At the HSE level, a Ge substitutional on Y in C-type O3Y2 (yttrium site having 6 oxygen neighbours, mean distance 2.28 Å, excess of spin-up over spin-down worth 1 μB at charge -2 and 0 μB at charge -3) shows a transition level above valence band (-2/-3) of 5.28 eV and a transition level below conduction band (-2/-3) of 0.38 eV.
At the r²SCAN level, a N interstitial in monoclinic O2Zr (overall spin moment 0 μB when the defect charge is +5, 1 μB when it is +4, metastable arrangement when it is +5) (remark: one charge is never the lowest (negative U); an unsure charge correction; one charge would lose its carrier to a band; the host itself traps this carrier about as well; this method missed its lab check) shows a transition level above valence band (+5/+4) of -0.29 eV and a transition level below conduction band (+5/+4) of 4.44 eV.
At the r2SCAN+rVV10 on r2SCAN geometries level, one Sb interstitial in phosphorus-doped silica glass with one P per eight Si (ground-state site in each structural model, averaged over models) (remark: not checked against measurements; the glass is a bond-switching model) shows a transition level above valence band (+3/+2) of 0.81 eV, a transition level above valence band (+2/+1) of 1.68 eV, a transition level above valence band (+1/0) of 2.92 eV and a transition level above valence band (0/-1) of 4.12 eV.
According to r²SCAN, the C–Ti complex (C_O–Ti_Hf) in HfO4Zr (space group #7) (ordered alloy, lowest-energy configuration for each charge state) (remark: its two charges lie on unlike sites or axes; not checked against measurements) has a transition level above valence band (+2/-2) of 2.46 eV, a pressure coefficient of the transition level's height above the valence band (+2/-2) of 6 meV/GPa and a pressure coefficient of the transition level's depth below the conduction band (+2/-2) of 7 meV/GPa.
At the HISS level, the N–Ta complex (N_O–Ta_Hf) in m-HfO2 (O site with 3 Hf ligands, mean bond length 2.08 Å, net spin moment 1 μB when the charge is +3 and 0 μB when it is +2, metastable geometry at charge +3) (remark: one charge is never the lowest (negative U); the pair isn't bound at some charges; this method missed its lab check) shows a transition level above valence band (+3/+2) of 1.85 eV and a transition level below conduction band (+3/+2) of 4.72 eV.
At the DD-RSH-CAM level, a Rh substitutional on Ti in rhombohedral BaO3Ti (remark: less sure for a partly filled d or f shell) shows a transition level above valence band (-1/-2) of 3.56 eV and a transition level below conduction band (-1/-2) of 1.63 eV.
According to G0W0@r2SCAN + r2SCAN+rVV10 relaxation energies, K on Mo's site in 2H-MoTe2 (space group P63/mmc) (remark: a charge may not be stable; not converged with the cell's size; not checked against measurements) has a transition level above valence band (+1/0) of 0.01 eV.
According to HSE06 on r2SCAN geometries, an extra iridium atom in amorphous SiO2 with an OH content of one group per six Si atoms (ground-state site in each structural model, averaged over models) (remark: not checked against measurements; the glass is a bond-switching model) has a transition level above valence band (+3/+2) of 0.27 eV, a transition level above valence band (+2/+1) of 2.16 eV, a transition level above valence band (+1/0) of 3.37 eV and a transition level above valence band (0/-1) of 4.75 eV.
According to HISS, interstitial H next to interstitial O in β-Ga2O3 (space group C2/m) (net spin 1 μB at charge 0 and 0 μB at charge -1, in a metastable form at charge -1) (remark: one charge is never the lowest (negative U); this method missed its lab check) has a transition level above valence band (0/-1) of 3.07 eV and a transition level below conduction band (0/-1) of 2.32 eV.
According to HSE, the Al–As complex (Al_Si–As_Si) in α-quartz O2Si (space group #154) (overall spin moment 0 μB when the defect charge is 0, 1 μB when it is -1) (remark: one charge is never the lowest (negative U)) has a transition level above valence band (0/-1) of 5.63 eV and a transition level below conduction band (0/-1) of 2.20 eV.
According to HSEsol, the Be–vacancy complex (Be_B–V_B) in cubic AsB (space group #216) (most stable configuration of each charge state) (remark: the spin is unsure; the pair may not be bound; not checked against measurements) has a transition level above valence band (-1/-2) of 1.03 eV, a pressure coefficient of the transition level's height above the valence band (-1/-2) of -3 meV/GPa and a pressure coefficient of the transition level's depth below the conduction band (-1/-2) of -4 meV/GPa.
According to r2SCAN+rVV10 with HSE06 band edges, interstitial P in Ge4Se3S (space group P-1) (an ordered alloy) (remark: a lower state may be missing; a charge may not be stable) has a transition level above valence band (+3/+2) of 0.08 eV, a transition level below conduction band (+3/+2) of 1.38 eV, a transition level above valence band (+2/-1) of 0.12 eV and a transition level below conduction band (+2/-1) of 1.33 eV.
At the HSE level, the B–vacancy complex (B_C–V_Si) in 4H-CSi (C_h–Si_k site pair, total magnetization 1 μ_B (q = -2) and 0 μ_B (q = -3)) (remark: the same atoms are lower as another defect) shows a transition level above valence band (-2/-3) of 2.64 eV and a transition level below conduction band (-2/-3) of 0.50 eV.
According to HSE06 on r2SCAN geometries, Au_i in amorphous La2O3 (ground-state site in each structural model, averaged over models) (remark: not checked against measurements; a learned potential made the glass; a charge between them is left out, as it didn't stay on the guest) has a transition level above valence band (+3/+1) of 1.20 eV.
At the DD-r2SCAN level, the Be–Mn complex (Be_Ga–Mn_Ga) in GaN (most stable configuration of each charge state) (remark: not checked against measurements) shows a transition level above valence band (+1/0) of 1.12 eV, a pressure coefficient of the transition level's height above the valence band (+1/0) of -1 meV/GPa and a pressure coefficient of the transition level's depth below the conduction band (+1/0) of 39 meV/GPa.
According to HSE, a sulfur–zinc divacancy (V_S–V_Zn) in zinc-blende SZn (space group #216) (most stable configuration of each charge state) (remark: not checked against measurements) has a transition level above valence band (0/-2) of 2.50 eV, a pressure coefficient of the transition level's height above the valence band (0/-2) of -104 meV/GPa and a pressure coefficient of the transition level's depth below the conduction band (0/-2) of 167 meV/GPa.